Calculated properties

formula, case, functional, remark, result
gaseous PH2(iPr), name: isopropylphosphine, G0W0@ωB97X-D3(BJ)//ωB97X-D3(BJ), -, "negative of the energy of occupied level 1 relative to vacuum, counted from the highest, degenerate levels grouped 9.5 eV; negative of the energy of occupied level 2 relative to vacuum, counted from the highest, degenerate levels grouped 11.5 eV; negative of the energy of occupied level 3 relative to vacuum, counted from the highest, degenerate levels grouped 12.3 eV; negative of the energy of occupied level 4 relative to vacuum, counted from the highest, degenerate levels grouped 12.6 eV; negative of the energy of occupied level 5 relative to vacuum, counted from the highest, degenerate levels grouped 13.2 eV; negative of the energy of occupied level 6 relative to vacuum, counted from the highest, degenerate levels grouped 13.9 eV"
gaseous ZrCl3(OEt), name: trichloro(ethoxo)zirconium, G0W0@ωB97X-D3(BJ)//ωB97X-D3(BJ), not checked against measurements, "negative of the energy of occupied level 1 relative to vacuum, counted from the highest, degenerate levels grouped 11.5 eV; negative of the energy of occupied level 2 relative to vacuum, counted from the highest, degenerate levels grouped 11.6 eV; negative of the energy of occupied level 3 relative to vacuum, counted from the highest, degenerate levels grouped 12.1 eV; negative of the energy of occupied level 4 relative to vacuum, counted from the highest, degenerate levels grouped 12.2 eV; negative of the energy of occupied level 5 relative to vacuum, counted from the highest, degenerate levels grouped 12.6 eV; negative of the energy of occupied level 6 relative to vacuum, counted from the highest, degenerate levels grouped 13.1 eV"
gaseous Nb(NtBu)(OH)2, name: (tert-butylimido)dihydroxoniobium, G0W0@ωB97X-D3(BJ)//ωB97X-D3(BJ), not checked against measurements, "negative of the energy of occupied level 1 relative to vacuum, counted from the highest, degenerate levels grouped 7.2 eV; negative of the energy of occupied level 2 relative to vacuum, counted from the highest, degenerate levels grouped 9.1 eV; negative of the energy of occupied level 3 relative to vacuum, counted from the highest, degenerate levels grouped 9.4 eV; negative of the energy of occupied level 4 relative to vacuum, counted from the highest, degenerate levels grouped 11.5 eV; negative of the energy of occupied level 5 relative to vacuum, counted from the highest, degenerate levels grouped 11.8 eV; negative of the energy of occupied level 6 relative to vacuum, counted from the highest, degenerate levels grouped 12.1 eV"
gaseous Ti(C5Me5), name: (pentamethylcyclopentadienyl)titanium, G0W0@ωB97X-D3(BJ)//ωB97X-D3(BJ), not checked against measurements; a ground state's spin is unsure, "negative of the energy of occupied level 1 relative to vacuum, counted from the highest, degenerate levels grouped 5.5 eV; negative of the energy of occupied level 2 relative to vacuum, counted from the highest, degenerate levels grouped 6.6 eV; negative of the energy of occupied level 3 relative to vacuum, counted from the highest, degenerate levels grouped 7.1 eV; negative of the energy of occupied level 4 relative to vacuum, counted from the highest, degenerate levels grouped 8.2 eV; negative of the energy of occupied level 5 relative to vacuum, counted from the highest, degenerate levels grouped 11.8 eV; negative of the energy of occupied level 6 relative to vacuum, counted from the highest, degenerate levels grouped 11.8 eV"
gaseous WOCl4(NCMe), name: (acetonitrile)tetrachlorooxotungsten, G0W0@ωB97X-D3(BJ)//ωB97X-D3(BJ), not checked against measurements, "negative of the energy of occupied level 1 relative to vacuum, counted from the highest, degenerate levels grouped 10.4 eV; negative of the energy of occupied level 2 relative to vacuum, counted from the highest, degenerate levels grouped 11.1 eV; negative of the energy of occupied level 3 relative to vacuum, counted from the highest, degenerate levels grouped 11.3 eV; negative of the energy of occupied level 4 relative to vacuum, counted from the highest, degenerate levels grouped 11.7 eV; negative of the energy of occupied level 5 relative to vacuum, counted from the highest, degenerate levels grouped 12.6 eV; negative of the energy of occupied level 6 relative to vacuum, counted from the highest, degenerate levels grouped 13.4 eV"
gaseous SnH2(SiH3), name: dihydrido(silyl)tin, G0W0@ωB97X-D3(BJ)//ωB97X-D3(BJ), not checked against measurements, "negative of the energy of occupied level 1 relative to vacuum, counted from the highest, degenerate levels grouped 8.1 eV; negative of the energy of occupied level 2 relative to vacuum, counted from the highest, degenerate levels grouped 10.3 eV; negative of the energy of occupied level 3 relative to vacuum, counted from the highest, degenerate levels grouped 10.6 eV; negative of the energy of occupied level 4 relative to vacuum, counted from the highest, degenerate levels grouped 11.6 eV; negative of the energy of occupied level 5 relative to vacuum, counted from the highest, degenerate levels grouped 12.8 eV; negative of the energy of occupied level 6 relative to vacuum, counted from the highest, degenerate levels grouped 15.6 eV"
gaseous CoFCl, name: chlorofluorocobalt, G0W0@ωB97X-D3(BJ)//ωB97X-D3(BJ), not checked against measurements, "negative of the energy of occupied level 1 relative to vacuum, counted from the highest, degenerate levels grouped 11.5 eV; negative of the energy of occupied level 2 relative to vacuum, counted from the highest, degenerate levels grouped 11.8 eV; negative of the energy of occupied level 3 relative to vacuum, counted from the highest, degenerate levels grouped 12.6 eV; negative of the energy of occupied level 4 relative to vacuum, counted from the highest, degenerate levels grouped 12.9 eV; negative of the energy of occupied level 5 relative to vacuum, counted from the highest, degenerate levels grouped 13.2 eV; negative of the energy of occupied level 6 relative to vacuum, counted from the highest, degenerate levels grouped 13.8 eV"
gaseous GeH(NH2), name: amidohydridogermanium, G0W0@ωB97X-D3(BJ)//ωB97X-D3(BJ), -, "negative of the energy of occupied level 1 relative to vacuum, counted from the highest, degenerate levels grouped 9.1 eV; negative of the energy of occupied level 2 relative to vacuum, counted from the highest, degenerate levels grouped 10.5 eV; negative of the energy of occupied level 3 relative to vacuum, counted from the highest, degenerate levels grouped 12.6 eV; negative of the energy of occupied level 4 relative to vacuum, counted from the highest, degenerate levels grouped 16.9 eV; negative of the energy of occupied level 5 relative to vacuum, counted from the highest, degenerate levels grouped 17.4 eV"
gaseous ZrMe4, name: tetramethylzirconium, G0W0@ωB97X-D3(BJ)//ωB97X-D3(BJ), not checked against measurements, "negative of the energy of occupied level 1 relative to vacuum, counted from the highest, degenerate levels grouped 9.6 eV; negative of the energy of occupied level 2 relative to vacuum, counted from the highest, degenerate levels grouped 10.1 eV; negative of the energy of occupied level 3 relative to vacuum, counted from the highest, degenerate levels grouped 13.3 eV; negative of the energy of occupied level 4 relative to vacuum, counted from the highest, degenerate levels grouped 13.8 eV; negative of the energy of occupied level 5 relative to vacuum, counted from the highest, degenerate levels grouped 21.3 eV; negative of the energy of occupied level 6 relative to vacuum, counted from the highest, degenerate levels grouped 36.3 eV"
gaseous Si(OH)(OMe)2, name: hydroxodimethoxosilicon, G0W0@ωB97X-D3(BJ)//ωB97X-D3(BJ), not checked against measurements, "negative of the energy of occupied level 1 relative to vacuum, counted from the highest, degenerate levels grouped 8.1 eV; negative of the energy of occupied level 2 relative to vacuum, counted from the highest, degenerate levels grouped 11.1 eV; negative of the energy of occupied level 3 relative to vacuum, counted from the highest, degenerate levels grouped 11.6 eV; negative of the energy of occupied level 4 relative to vacuum, counted from the highest, degenerate levels grouped 12.0 eV; negative of the energy of occupied level 5 relative to vacuum, counted from the highest, degenerate levels grouped 12.2 eV; negative of the energy of occupied level 6 relative to vacuum, counted from the highest, degenerate levels grouped 12.9 eV"
gaseous PHCl2, name: dichlorophosphine, G0W0@ωB97X-D3(BJ)//ωB97X-D3(BJ), -, "negative of the energy of occupied level 1 relative to vacuum, counted from the highest, degenerate levels grouped 10.3 eV; negative of the energy of occupied level 2 relative to vacuum, counted from the highest, degenerate levels grouped 11.9 eV; negative of the energy of occupied level 3 relative to vacuum, counted from the highest, degenerate levels grouped 12.4 eV; negative of the energy of occupied level 4 relative to vacuum, counted from the highest, degenerate levels grouped 13.8 eV; negative of the energy of occupied level 5 relative to vacuum, counted from the highest, degenerate levels grouped 15.0 eV; negative of the energy of occupied level 6 relative to vacuum, counted from the highest, degenerate levels grouped 15.3 eV"
gaseous NO3, name: the neutral radical of the nitrato ligand, G0W0@ωB97X-D3(BJ)//ωB97X-D3(BJ), not checked against measurements, "negative of the energy of occupied level 1 relative to vacuum, counted from the highest, degenerate levels grouped 13.3 eV; negative of the energy of occupied level 2 relative to vacuum, counted from the highest, degenerate levels grouped 13.6 eV; negative of the energy of occupied level 3 relative to vacuum, counted from the highest, degenerate levels grouped 14.0 eV; negative of the energy of occupied level 4 relative to vacuum, counted from the highest, degenerate levels grouped 14.7 eV; negative of the energy of occupied level 5 relative to vacuum, counted from the highest, degenerate levels grouped 15.8 eV; negative of the energy of occupied level 6 relative to vacuum, counted from the highest, degenerate levels grouped 19.6 eV"
gaseous SiHMe2Cl, name: chlorodimethylsilane, G0W0@ωB97X-D3(BJ)//ωB97X-D3(BJ), -, "negative of the energy of occupied level 1 relative to vacuum, counted from the highest, degenerate levels grouped 11.1 eV; negative of the energy of occupied level 2 relative to vacuum, counted from the highest, degenerate levels grouped 11.3 eV; negative of the energy of occupied level 3 relative to vacuum, counted from the highest, degenerate levels grouped 12.5 eV; negative of the energy of occupied level 4 relative to vacuum, counted from the highest, degenerate levels grouped 12.8 eV; negative of the energy of occupied level 5 relative to vacuum, counted from the highest, degenerate levels grouped 14.5 eV; negative of the energy of occupied level 6 relative to vacuum, counted from the highest, degenerate levels grouped 15.0 eV"
gaseous GeH3Me, name: methylgermane, G0W0@ωB97X-D3(BJ)//ωB97X-D3(BJ), -, "negative of the energy of occupied level 1 relative to vacuum, counted from the highest, degenerate levels grouped 11.5 eV; negative of the energy of occupied level 2 relative to vacuum, counted from the highest, degenerate levels grouped 12.0 eV; negative of the energy of occupied level 3 relative to vacuum, counted from the highest, degenerate levels grouped 14.6 eV; negative of the energy of occupied level 4 relative to vacuum, counted from the highest, degenerate levels grouped 18.1 eV"
gaseous Mg(EtCp), name: (ethylcyclopentadienyl)magnesium, G0W0@ωB97X-D3(BJ)//ωB97X-D3(BJ), not checked against measurements, "negative of the energy of occupied level 1 relative to vacuum, counted from the highest, degenerate levels grouped 6.8 eV; negative of the energy of occupied level 2 relative to vacuum, counted from the highest, degenerate levels grouped 8.4 eV; negative of the energy of occupied level 3 relative to vacuum, counted from the highest, degenerate levels grouped 8.6 eV; negative of the energy of occupied level 4 relative to vacuum, counted from the highest, degenerate levels grouped 12.0 eV; negative of the energy of occupied level 5 relative to vacuum, counted from the highest, degenerate levels grouped 12.2 eV; negative of the energy of occupied level 6 relative to vacuum, counted from the highest, degenerate levels grouped 12.8 eV"
gaseous GeMe2(iPr), name: isopropyldimethylgermanium, G0W0@ωB97X-D3(BJ)//ωB97X-D3(BJ), not checked against measurements, "negative of the energy of occupied level 1 relative to vacuum, counted from the highest, degenerate levels grouped 7.4 eV; negative of the energy of occupied level 2 relative to vacuum, counted from the highest, degenerate levels grouped 9.6 eV; negative of the energy of occupied level 3 relative to vacuum, counted from the highest, degenerate levels grouped 9.9 eV; negative of the energy of occupied level 4 relative to vacuum, counted from the highest, degenerate levels grouped 10.4 eV; negative of the energy of occupied level 5 relative to vacuum, counted from the highest, degenerate levels grouped 10.6 eV; negative of the energy of occupied level 6 relative to vacuum, counted from the highest, degenerate levels grouped 12.2 eV"